hexagonal antiperovskite Ba3SbN (P63/mmc, no. 194), electron carriers by HSE06 + spin-orbit coupling -> absolute Seebeck coefficient S(T = 900 K) at doping level N = 1e+18 cm⁻³ -626 uV/K, absolute Seebeck coefficient S(T = 900 K) at doping level N = 1e+19 cm⁻³ -430 uV/K, absolute Seebeck coefficient S(T = 900 K) at doping level N = 1e+20 cm⁻³ -245 uV/K, absolute Seebeck coefficient S(T = 900 K) at doping level N = 1e+21 cm⁻³ -122 uV/K
anatase TiO2 (I41/amd, no. 141), at a temperature of 300 K by r2SCAN -> cubic force at classical thermal amplitudes (% of harmonic) 13, % of heat-carrying phonon scattering from 4ph processes 12, percentage of κ_lat carried by phonon coherences 6
Cs2RbMn2F7 (I4/mmm, no. 139) by r2SCAN+U -> Cs RMS displacement per axis at 298 K 0.119 Å, Rb RMS displacement per axis at 298 K 0.122 Å, Mn RMS displacement per axis at 298 K 0.090 Å, F RMS displacement per axis at 298 K 0.127 Å
LaY7O12 (C2/c) by r2SCAN -> α_V/3 at room temperature 6.6 ppm/K, mean CLTE, 300 K to 1000 K 7.7 ppm/K, coefficient of thermal expansion at room temperature in the full quasiharmonic approximation 6.8 ppm/K, Gruneisen constant at room temperature 1.28, thermal pressure slope α_V·K_T at room temperature 2.8 MPa/K, relative volume increase due to zero-point motion 0.60 % of volume
Ca2Hf3O8 (C2/m, no. 12), at a temperature of 600 K by r2SCAN -> cubic force at classical thermal amplitudes (% of harmonic) 21, % of heat-carrying phonon scattering from 4ph processes 7, percentage of κ_lat carried by phonon coherences 13
RbAlF4 (P4/mbm, no. 127), electron carriers by r2SCAN + spin-orbit coupling -> absolute Seebeck coefficient S(T = 600 K) at doping level N = 1e+18 cm⁻³ -494 uV/K, absolute Seebeck coefficient S(T = 600 K) at doping level N = 1e+19 cm⁻³ -299 uV/K, absolute Seebeck coefficient S(T = 600 K) at doping level N = 1e+20 cm⁻³ -124 uV/K
Li3PrSb2 (P-3m1, no. 164), electron carriers by HSE06 -> absolute Seebeck coefficient S(T = 600 K) at doping level N = 1e+18 cm⁻³ -24 uV/K, absolute Seebeck coefficient S(T = 600 K) at doping level N = 1e+19 cm⁻³ -96 uV/K, absolute Seebeck coefficient S(T = 600 K) at doping level N = 1e+20 cm⁻³ -165 uV/K, absolute Seebeck coefficient S(T = 600 K) at doping level N = 1e+21 cm⁻³ -69 uV/K
LiOsF6 (R-3, no. 148) by r2SCAN (remark: without LO-TO splitting) -> highest-frequency Γ mode without LO–TO splitting 690 cm⁻¹